According to PBE, a freestanding sheet of Pt3SeS5 (remark: doubtful: the cell and its end members may not have kept one structure) has an E_mix (reference: PtSe2 and PtS2 sheets of the same type) of 4.059 meV per atom.